Calculated properties

monoclinic ZrCu2STe2 in C2/m; PET-OMat-S (machine-learned potential); arithmetic mean of the Voigt and Reuss shear moduli: 20.77 GPa; aggregate Young's modulus Y (VRH): 53.48 GPa; Poisson's ratio (Voigt–Reuss–Hill average): 0.287; aggregate compressional wave velocity VP: 3.436 km/s; transverse wave speed cT in a polycrystalline solid: 1.877 km/s; elastic-constant Debye temperature TD: 216.8 K
Nb3Mo5 in Cmmm; PBEsol; resistivity ρ at 300 K: 4.4 micro-ohm cm
tetragonal GaIrMn in I4mm; PET-OMat-S (machine-learned potential) (remark: not the ground state; without LO-TO splitting); highest-frequency Γ mode without LO–TO splitting: 265 1/cm
Zr4AuZn3 in P4/mmm; AM05; near-Fermi-level density of states (DOS, window half-width ≈ 0.2 eV): 0.654 states/eV per atom
rhombohedral Au6As2O6SeS in R3; HSE06; theoretical minimum direct energy gap: 2.059 eV; direction-averaged hole mass mh (harmonic mean): 0.928 mₑ
TaPt2Ag in I4/mmm, on the lattice of HfPt2Ag; HSE06; theoretical band gap: 0.00 eV
tetragonal AgScSr2F8 in I4/mmm; r2SCAN+D3(BJ)-ATM; electron effective mass: 0.75 mₑ
Hg4STe3 in Cm; r2SCAN (remark: without LO-TO splitting); highest-frequency Γ mode without LO–TO splitting: 240 1/cm